DFT results

B4 Ni1 Sc1 (space group Cmmm, no. 65) by DFT (r2SCAN) → bulk modulus 220 GPa
F5 Mn1 Zn1 (space group C2/c, no. 15) by r2SCAN+U+rVV10 → volume 12.6 Å³/atom
ordered Cd0.25Zn0.75Te (space group Cm, no. 8) by hybrid DFT (HSE06) → volume 30.5 Å³/atom
As1 Fe1 O4 (space group Cmcm, no. 63) by r2SCAN+U → theoretical least direct gap 2.35 eV